Computed values

- hydroxylated (101) surface of α-cristobalite SiO2, 4.9 OH nm⁻², all single silanols, reaction O-Hf(MeCp)2(OMe)* + H2O → O-Hf(MeCp)(OH)(OMe)* + MeCpH (co-reactant's ligand exchange; following O-H* + Hf(MeCp)2Me(OMe) → O-Hf(MeCp)2(OMe)* + CH4; the grafted Hf is bonded to one O of the surface), cell cross-section 1.63 nm² parallel to the surface: transition-state theory on ωB97M-V//r2SCAN+rVV10 (remark: r2SCAN+rVV10 missed its lab check on barriers; a higher saddle may lie on the way) log10(k/s⁻¹) from the adsorbed state at 300 °C 2.2, log10(k/s⁻¹) from the adsorbed state at 400 °C 3.8
- gaseous TaF5(SMe2)⁺, doublet, in loosely held pieces, cation of: (dimethyl sulfide)pentafluorotantalum: ωB97X-D3(BJ) ZPVE 2.378 eV
- the gas-phase reaction MoBr3 → MoBr2 + Br: rev-vdW-DF2//PBE0-D3(BJ) (remark: not checked against measurements) Δ_rH(298 K) 348.5 kJ mol⁻¹
- Pca2₁ HfO2 with 6.25% Ce on the cation sites, epitaxially strained to the (001) plane of the polar phase at +2% biaxial strain, in its own lowest-energy orientation, single Hf30Ce2O64 SQS: r2SCAN+rVV10 (remark: not checked against measurements) energy referenced to the polar Pca21 film -13.0 meV per formula unit
- gaseous Ta(NMe2)⁺, cation of: (dimethylamido)tantalum: ωB97M-V//ωB97X-D3(BJ) (remark: a ground state's spin is unsure) spin degeneracy of the electronic ground state 4
- amorphous Al2O3 with 7.2 OH per nm², reaction BuNH2 → C4H10N* + H* (by N-H scission; BuNH2 = butylamine), 1.11 nm² cell, gas at 10 Pa: transition-state theory on HSE06-D3(BJ)//r2SCAN+rVV10 (remark: r2SCAN+rVV10 missed its lab check on sticking probabilities; one patch of a glass that a learned potential made; the slab has a lower form; with estimated vibrations) log10 k_fwd (k_fwd in s⁻¹, adsorbed reactant) at 250 °C -0.1
- anatase TiO2, Hf replacing Ti (Hf_Ti): r2SCAN with HSE06 band edges (remark: a further charge may be stable) single stable charge state of the dopant 0.00 e
- gas-phase reaction TeCl2 + NH3 → TeCl(NH2) + HCl: PBE0-D3(BJ) magnitude of the imaginary frequency at the transition state 242 cm^-1, TS N-H bond distance (cleaving bond) 1.481 Å, TS Te-Cl bond distance (cleaving bond) 3.140 Å, R_TS(Cl-H) for bond formation 1.419 Å, R_TS(Te-N) for bond formation 2.048 Å
- Ti-substituted ZrO2 (monoclinic, P21/c) with a Ti cation fraction of 12.5%, epitaxially strained to the (001) plane of the polar phase at -2% biaxial strain, in its own lowest-energy orientation, single Zr28Ti4O64 SQS: r2SCAN meta-GGA (remark: not checked against measurements) smallest pseudocubic lattice constant 4.929 Å, intermediate pseudocubic lattice parameter 5.189 Å, max(a_pc, b_pc, c_pc) 5.339 Å
- wz-GaN with a cation-site Gd concentration of 33.3%, (0001)-oriented film at 0% biaxial strain, single Ga32Gd16N48 special quasirandom structure: r2SCAN meta-GGA (remark: the same calculation in HSE06 missed its lab check; 4f levels left out) calculated band gap E_g (counting any defect levels) 2.1 eV
- initially clean MgO(100) with 8.5 adsorbed HF molecules per nm², simulation cell with a 1.41 nm² cross-section parallel to the surface: r2SCAN+rVV10 (remark: a rebuilt layer, which a real surface needn't reach) ΔE_vac vs. the unmodified surface (referenced to the potential deep in the slab) 0.00 eV
- gas-phase reaction InH2F → InH + HF: PBE0-D3(BJ) magnitude of the imaginary frequency at the transition state 1263 cm^-1, TS In-H bond distance (cleaving bond) 1.751 Å, TS In-F bond distance (cleaving bond) 2.203 Å, R_TS(F-H) for bond formation 1.408 Å
- CH2CHCCH* → CH2CHCC* + H* on Al/Co-terminated CoAl(110): rev-vdW-DF2 stretched C-H bond length in the TS geometry (bond breaking) 1.59 Å, ν‡ (magnitude of the imaginary frequency, fixed slab) 817 cm^-1, net charge on the adsorbate at the saddle point (Bader partitioning) -1.34 e, ZPVE correction to the forward barrier height -0.17 eV
- Sn substituting for one Si atom in the outermost atomic layer of Si-terminated NbSi2(10-12): rev-vdW-DF2 perpendicular height of tin measured from the outermost atoms of the clean surface 0.48 Å, Sn off-centering distance 0.48 Å, shortest Sn–Si distance 2.81 Å, shortest Sn–Nb distance 2.87 Å, QTAIM charge of Sn -0.09 e, maximum displacement of the host atoms 0.05 Å
- C [Fd-3m], Si on C's site next to interstitial C, charge -2, Cs symmetry, atom: the defect's C, with 3 C as neighbours: r2SCAN meta-GGA Einstein frequency along the stiffest axis (all other atoms fixed) 1518 cm^-1, second-highest vibrational wavenumber from the single-atom partial Hessian (all other atoms frozen) 1352 cm^-1, lowest principal Einstein frequency of the atom with the rest of the lattice held fixed 379 cm^-1
- bare tetragonal SrTiO3(001), TiO2-ended, etch step HF(g) → F (on 1 Ti) + H (on 1 O) (HF splitting its H-F bond, starting over Ti and O), 1.21 nm² cell: r2SCAN+rVV10 zero-point contribution to the reaction energy, referenced to the separated reactants and taken to the product 0.12 eV
- bare Rh(111) surface, surface Rh atom (bonded to 9 Rh, and to Cl of the adsorbate; level with the adsorbate-free surface's top heavy atom; one of 6 alike) beside reacted InCl3 (split into ClIn (on Rh) and 2 × Cl (on Rh)), surface concentration Γ = 1.01 nm⁻²: RPBE ΔSCF on r2SCAN+rVV10 geometries (remark: its lab check passed, but had no case like this; other products may be lower) Rh 3d5/2 binding energy (referenced to the Fermi level, calibrated to one measured line) 306.90 eV, Rh 3d5/2 relative binding energy (substrate line set to zero) -0.32 eV
- aqueous cleavage of the Si-As bond of SiH2(OH)-AsH2 (a cluster model of arsenic-doped silicon) by HF, 3 added explicit waters, c(etchant) = 1 mol/L, along the associative path: ωB97M-V/C-PCM//B3LYP-D4 (remark: this method missed its lab check; the change with temperature is unreliable) log10 of the reaction rate per bond in 1/s from the Eyring equation at 80 °C with 1 M etchant 2.4
- dissociative electron capture by gaseous SiCl3(NH2) to give SiCl2(NH2)⁻ and atomic chlorine: r2SCAN-D4//ωB97X-D3(BJ) (remark: not checked against measurements) thermodynamic threshold energy at 0 K 2.61 eV
- amorphous In-Ga mixed oxide with a molar In-to-Ga ratio of 1:5, O atom (neighbours Ga at 1.86 Å (which has 5 O), Ga at 1.87 Å (4 O), Ga at 1.90 Å (5 O); 3.82 Å from the defect) at an O vacancy (charge 0; the missing O was bonded to 3 Ga; nearest metals Ga at 1.5 Å, Ga at 1.8 Å, Ga at 2.1 Å, Ga at 3.2 Å and Ga at 3.5 Å): r2SCAN ΔSCF (remark: not checked against measurements; a learned potential made the glass) O 1s core-level shift (CLS) from the mean O binding energy in the pristine film 0.55 eV
- diamond cubic Si [Fd-3m], interstitial H next to interstitial O, charge +1, Cs symmetry, local vibrational mode: the 4th highest of 4: r2SCAN meta-GGA harmonic wavenumber shift Δν on substituting ¹⁸O for ¹⁶O at the defect's oxygen site -7.8 cm^-1
- CHC/CoSi2(111) adlayer system with Si termination, 1.12 nm² of surface per periodic cell: optB88-vdW//rev-vdW-DF2 (remark: not checked against measurements; the surface itself rearranges; may be far too high, as forms that rebuild the surface were set aside) average formation energy per adsorbate with respect to CH4 and H2 gases, 15.2 adsorbates/nm² 3.97 eV
- wurtzite GaN [P63mc], O on N's site, charge +1, atom: N with 4 Ga at 1.92 to 1.96 Å, 3.2 Å from the defect: HSE06 ΔSCF on r2SCAN geometries (remark: such values missed their lab check) change in nitrogen 1s binding energy from its perfect-crystal value 0.51 eV
- hydroxylated m-HfO2(-111) with terminal and bridging OH coverages of 2.3 and 2.3 nm⁻², respectively, etch step *Hf + *OH + HCl(g) → *Hf-Cl + H2O(g) (HCl turning OH into H2O), simulation cell with a 1.31 nm² cross-section parallel to the surface: RPBE//r2SCAN+rVV10 (remark: not checked against measurements) ΔE_ads before reaction (negative if bound) 0.01 eV, minimum ΔE_rxn over the sites sampled (separated reactants → separated products) -0.40 eV